DFT results

r2SCAN gives an O atom (bonded to 2 In and 1 Ga; 3.06 Å from the defect) at an O vacancy holding one H (charge -1; as H on metal; the missing O was bonded to 2 In, 1 Ga and 1 Zn; nearest metals In at 1.9 Å, Ga at 1.9 Å, Zn at 2.0 Å, In at 2.7 Å and Ga at 3.6 Å) in amorphous phase of InGaZnO$_4$ (270 K/ps quench) (remark: not checked against measurements; a learned potential made the glass; it may ionize in a larger cell; metals trap two of the electrons, and in HSE06 such forms are almost never as stable as charge +1; without the cell's charged background, about 0.2 eV higher per unit of positive charge; with the core hole its sign may differ) an initial-state O 1s binding-energy shift (relative to its element's mean in the defect-free film) of -0.34 eV and an initial-state O 1s binding-energy shift (relative to the same atom without the defect) of -0.16 eV.